{"compound": "B2 TiRu", "system": "uniaxial strain ∥ [110]: -2.4%", "method": "PW91", "electronic DOS in a window of about ±0.2 eV centered on the Fermi energy [states/eV per atom]": 0.264, "mean Fermi speed [10⁵ m/s]": 7.003, "strain energy [meV/atom]": 7.063, "σ_uniaxial (tensile > 0) [GPa]": -6.047}
{"compound": "Sc₂GaAlO₆", "space_group": "No. 146", "method": "GGA-PBEsol", "effective mass of electrons [mₑ]": 0.70}
{"compound": "W4STe7", "space_group": "Cm", "method": "PET-OMat-S (machine-learned potential)", "remark": "doubtful: it includes the strain energy of another functional's geometry", "enthalpy of formation [eV per atom]": -0.15}
{"compound": "ScB₇N₈", "space_group": "No. 8", "method": "PBE+D3(BJ)", "remark": "doubtful", "hole eff. mass (directional harmonic avg.) [mₑ]": 1.654}